Calculations on one O atom on free-standing graphene with a divacancy whose 4 rim atoms each carry one H (at a site where it displaces an atom of the sheet) with r²SCAN+rVV10 (remark: bonds of the sheet break open) yield an out-of-plane distance from the sheet's midplane of 1.38 Å, a lateral distance d_lat to the centre of the defect of 1.10 Å, a minimum guest-to-sheet oxygen–hydrogen distance r_min of 0.97 Å and a minimum guest-to-sheet oxygen–carbon distance r_min of 1.36 Å.